Computed values

monoclinic Ga2O3, Cu on the Ga site, charge +1, spin 3/2, on the Ga site with 6 O at a mean 2.00 Å, about Cs symmetry, nucleus: O with 2 Ga at 1.84 to 1.94 Å and 1 Cu at 1.95 Å, 1.95 Å from the atom with the most spin, mean of 2 alike / r²SCAN on HSE06 geometries / ¹⁷O nuclear quadrupole coupling e²Qq/h 6.02 MHz / Voronoi spin population of the atom 0.183 electrons
InGaZnO4 in P2/m, Zn-on-Ga antisite defect, Ga and Zn ordered in rows, charge 0, spin 1/2, about Cs symmetry, nucleus: O with 1 Zn at 2.00 Å and 3 In at 2.16 to 2.17 Å, 2.89 Å from the atom with the most spin, mean of 2 alike / r²SCAN on HSE06 geometries (remark: the sign means little, as η is near 1) / ¹⁷O nuclear quadrupole coupling e²Qq/h -0.70 MHz
alpha-quartz SiO2 in P3221, Nb on the Si site, charge 0, spin 1/2, about C2 symmetry, nucleus: O with 2 Si at 1.62 Å, 3.49 Å from the atom with the most spin, mean of 2 alike / r²SCAN on HSE06 geometries / ¹⁷O nuclear quadrupole coupling e²Qq/h -5.15 MHz / Voronoi spin population of the atom 0.005 electrons
cubic In2O3, vacancy on the In sublattice, charge +1, spin 1, on the In site with 6 O at a mean 2.19 Å, about C1 symmetry, nucleus: O with 1 O at 1.31 Å and 1 In at 2.47 Å, 3.66 Å from the atom with the most spin, mean of 2 alike / r²SCAN on HSE06 geometries (remark: a lower, rearranged state exists; the state is in doubt; the sign means little, as η is near 1) / ¹⁷O nuclear quadrupole coupling e²Qq/h -14.1 MHz
baddeleyite-type HfO2, Mn on the Hf site, charge +1, spin 2, about C1 symmetry, nucleus: O with 3 Hf at 2.05 to 2.14 Å, 5.19 Å from the atom with the most spin / PBEsol on HSE06 geometries (remark: the ground state is unsure; the sign means little, as η is near 1) / ¹⁷O nuclear quadrupole coupling e²Qq/h -1.21 MHz
monoclinic ZrO2 in P21/c, Ge on the Zr site, charge -1, spin 1/2, about C1 symmetry, nucleus: O with 3 Zr at 2.10 to 2.17 Å, 2.57 Å from the atom with the most spin / r²SCAN on HSE06 geometries (remark: this charge is never the stable one) / ¹⁷O nuclear quadrupole coupling e²Qq/h 0.54 MHz / Voronoi spin population of the atom 0.072 electrons
wurtzite ZnO in P63mc, Sb on Zn's site, charge +2, spin 1/2, about C3v symmetry, nucleus: O with 1 Sb at 1.99 Å and 3 Zn at 2.09 Å, 1.99 Å from the atom with the most spin / r²SCAN on HSE06 geometries (remark: this charge is never the stable one) / ¹⁷O nuclear quadrupole coupling e²Qq/h -3.85 MHz / Voronoi spin population of the atom 0.114 electrons
Si2N2O in Cmc21, B on the Si site, charge 0, spin 1/2, about C1 symmetry, nucleus: O with 1 B at 1.45 Å and 1 Si at 1.62 Å, 2.45 Å from the atom with the most spin / r²SCAN on HSE06 geometries / ¹⁷O nuclear quadrupole coupling e²Qq/h -6.01 MHz / Voronoi spin population of the atom 0.052 electrons
θ-Al2O3 in C2/m, vacancy on the Al sublattice, charge +2, spin 3/2, on the Al site with 4 O at a mean 1.77 Å, about C1 symmetry, nucleus: O with 1 O at 1.32 Å and 2 Al at 1.92 to 2.10 Å, 5.35 Å from the atom with the most spin / r²SCAN on HSE06 geometries (remark: a lower, rearranged state exists; the state is in doubt; the ground state is unsure) / ¹⁷O nuclear quadrupole coupling e²Qq/h -14.5 MHz / Voronoi spin population of the atom 0.305 electrons
rutile TiO2 in P42/mnm, Al on Ti's site, charge 0, spin 1/2, about C1 symmetry, nucleus: O with 1 Al at 1.95 Å and 2 Ti at 2.16 to 2.17 Å, with the most spin / r²SCAN on HSE06 geometries / ¹⁷O nuclear quadrupole coupling e²Qq/h -12.5 MHz / Voronoi spin population of the atom 0.790 electrons
HfZrO4 in Pc, oxygen–zirconium divacancy, polar orthorhombic phase, Hf and Zr in alternate (001) planes, charge -3, spin 1/2, on the O site with 1 Hf and 2 Zr at a mean 2.11 Å, about C1 symmetry, nucleus: O with 2 Hf at 2.13 to 2.22 Å and 2 Zr at 2.13 to 2.33 Å, 2.13 Å from the atom with the most spin / r²SCAN on HSE06 geometries / ¹⁷O nuclear quadrupole coupling e²Qq/h -1.16 MHz / Voronoi spin population of the atom 0.082 electrons